Simulation summary

Within HSE06, the (110) facet of orthorhombic HgGeSe in Pmn21, #31 (6.6 Å thick film) is found to have a theoretical direct band gap of 1.370 eV.
Within r2SCAN, the (100) facet of monoclinic strontium selenite in P21/m, #11 (16.9 Å thick film) is found to have a theoretical direct band gap of 4.273 eV.